Computed values

| formula | system | theory | remark | result |
|---|---|---|---|---|
| dissociation of adsorbed HF into adsorbed F and H on Al/Co-terminated CoAl(110) | - | r2SCAN+rVV10//rev-vdW-DF2 | not checked against measurements; the slab's lower magnetic state isn't used | reaction energy with each species adsorbed separately -1.61 eV |
| the reaction CH3C(C)OH* → CH3C(C)O* + H* on Ru/Si-terminated CsCl-type RuSi(110) | - | optB88-vdW//rev-vdW-DF2 | not checked against measurements | reaction energy with each species adsorbed separately -0.14 eV |
| step in which adsorbed CH3CH(C)NCHC and adsorbed O react to give adsorbed CH3C(C)NCHC and adsorbed OH on Ni(111) | - | RPBE//rev-vdW-DF2 | not checked against measurements | reaction energy with each species adsorbed separately -0.26 eV |
| SiCl3OCH3(a) → CH3O(a) + SiCl3(a) at the Si-terminated NbSi2(10-12) surface | - | RPBE//rev-vdW-DF2 | not checked against measurements | reaction energy with each species adsorbed separately -0.33 eV |
| amorphous SiO2 surface with an OH density of 4.1 nm⁻² | reaction O-H* + HfCp(NMe2)3 → O-Hf(NMe2)3* + CpH (HfCp(NMe2)3 = (cyclopentadienyl)tris(dimethylamido)hafnium), 1.45 nm² of surface per supercell | ωB97M-V//r2SCAN+rVV10 | not checked against measurements; includes a surface proton's move; one patch of a glass that a learned potential made; the slab has a lower form | energy of the adsorbed products relative to the separated reactants -1.21 eV; E(separated products) − E(separated reactants) -0.73 eV; desorption energy of the gaseous by-product 0.48 eV |
| Langmuir–Hinshelwood reaction between NH3* and Cl* giving NH2* and HCl* on Si-terminated TiSi(210) (axis convention b < c < a) | - | optB88-vdW//rev-vdW-DF2 | not checked against measurements | reaction energy with each species adsorbed separately 1.53 eV |
| the reaction N2H4* → 2 NH2* on Hf/N-terminated HfN(100) | - | RPBE//rev-vdW-DF2 | not checked against measurements; the program warned about an electronic state | reaction energy with each species adsorbed separately -2.78 eV |
| reaction Ni(C2H5)Cl* + H* → NiCl* + C2H6* on the Al/Ni-terminated NiAl(110) surface | - | optB88-vdW//rev-vdW-DF2 | this method puts whole depositions too far uphill | reaction energy with each species adsorbed separately -0.29 eV |
| the reaction CCH2CHC* + O* → CCHCHC* + OH* on Ru(0001) | - | RPBE//rev-vdW-DF2 | not checked against measurements | reaction energy with each species adsorbed separately 0.38 eV |
| the reaction Al(CH3CH(CH2)CH3)I* → AlI* + CH3CH(CH2)CH3* on Al/Sc-terminated Al3Sc(111) | - | RPBE//rev-vdW-DF2 | this method puts whole depositions too far uphill | reaction energy with each species adsorbed separately 0.42 eV |
| loss of one H atom from adsorbed CH3CHOH to the Cu(111) surface, leaving CH3CHO* and H* | - | optB88-vdW//rev-vdW-DF2 | not checked against measurements | reaction energy with each species adsorbed separately -0.31 eV |
| CCCCC* → CCCC* + C* on Al-terminated RuAl(100) | - | optB88-vdW//rev-vdW-DF2 | not checked against measurements | reaction energy with each species adsorbed separately 1.06 eV |
| splitting of chemisorbed CH3N into adsorbed CH2N and a hydrogen adatom on Si-terminated C54-type TiSi2(111) | - | rev-vdW-DF2 | not checked against measurements | reaction energy with each species adsorbed separately 0.61 eV |
| SiHCl2* → SiHCl* + Cl* on the Si-terminated NiSi2(111) surface | - | r2SCAN+rVV10//rev-vdW-DF2 | not checked against measurements | reaction energy with each species adsorbed separately 0.00 eV |
| amorphous Al2O3 surface with an OH density of 7.2 nm⁻² | reaction O-H* + Hf(NMe2)4 → O-Hf(NMe2)3* + HNMe2 (Hf(NMe2)4 = tetrakis(dimethylamido)hafnium) at a full inhibitor layer of ethanol (bound by EtOH + OH* → C2H5O* + H2O; 5.4 per nm²), less one molecule per cell,, 1.11 nm² of surface per supercell | HSE06-D3(BJ)//r2SCAN+rVV10 | not checked against measurements; one patch of a glass that a learned potential made; the slab has a lower form | energy of the adsorbed products relative to the separated reactants -0.18 eV; E(separated products) − E(separated reactants) 0.23 eV |
| reaction W((CH3)3CN)2* → W(CH3C(CH2)(CH3)N)((CH3)3CN)* + H* on Si-terminated tetragonal WSi2(112) | - | optB88-vdW//rev-vdW-DF2 | this method puts whole depositions too far uphill | reaction energy with each species adsorbed separately -0.66 eV |
| the reaction CNH* → CN* + H* on Si-terminated Mo5Si3(110) | - | r2SCAN+rVV10//rev-vdW-DF2 | not checked against measurements | reaction energy with each species adsorbed separately -0.44 eV |
| the reaction cyclo[C(C)CHCHCHCH]* → CHCHCHCHCC* on Mo(110) | - | optB88-vdW//rev-vdW-DF2 | not checked against measurements | reaction energy with each species adsorbed separately -0.52 eV |
| CHNH2* -> CNH2* + H* on RhSi(011) with the MnP structure, Si-terminated, in the b < a < c setting | - | RPBE//rev-vdW-DF2 | not checked against measurements | reaction energy with each species adsorbed separately 0.57 eV |
| otherwise clean pseudomorphic Si0.5Ge0.5(001)-2×1 on Si (−2.0% in-plane strain) | reaction SiHCl2* → SiCl2* + H* (decomposition of an adsorbed fragment; the group's H moves to a surface Si atom that is three or more bonds from its site, and its Si atom bonds to a surface Ge atom that is two bonds from its site) at the two atoms of one dimer (Si-SiHCl2 and Si-H), slab model with a 2.36 nm² lateral cell | RPBE//r2SCAN+rVV10 | not checked against measurements; one random arrangement of the alloy; the reference surface relaxed to a lower form | ΔE_rxn -0.36 eV |
| scission of a ring bond in cyclo[C(CH3)(O)CHCHCHCH]*, yielding CH3C(O)CHCHCHCH*, on Ir(211) | - | RPBE//rev-vdW-DF2 | not checked against measurements | reaction energy with each species adsorbed separately 0.02 eV |
| amorphous Ta2O5 surface with an OH density of 4.7 nm⁻² | reaction O-H* + Ru(EtCp)(dmpd) → O-Ru(dmpd)* + EtCpH (Ru(EtCp)(dmpd) = (2,4-dimethylpentadienyl)(ethylcyclopentadienyl)ruthenium), 1.27 nm² of surface per supercell | HSE06-D3(BJ)//r2SCAN+rVV10 | not checked against measurements; one patch of a glass that a learned potential made; the slab has a lower form | energy of the adsorbed products relative to the separated reactants -0.73 eV; E(separated products) − E(separated reactants) 1.20 eV; desorption energy of the gaseous by-product 1.93 eV |
| dissociation step *Zn(C2H5)F → *ZnF + *C2H5 on the (111) facet of Rh | - | optB88-vdW//rev-vdW-DF2 | this method puts whole depositions too far uphill | reaction energy with each species adsorbed separately -0.53 eV |
| amorphous HfO2 surface with an OH density of 6.7 nm⁻² | reaction O-H* + Hf(NMe2)4 → O-Hf(NMe2)3* + HNMe2 (Hf(NMe2)4 = tetrakis(dimethylamido)hafnium) at a full inhibitor layer of butylamine (bound by BuNH2 + OH* → C4H10N* + H2O; 4.2 per nm²), 1.19 nm² of surface per supercell | ωB97M-V//r2SCAN+rVV10 | not checked against measurements; a surface atom is drawn up, over an unknown barrier; one patch of a glass that a learned potential made | energy of the adsorbed products relative to the separated reactants 0.80 eV; E(separated products) − E(separated reactants) 0.95 eV |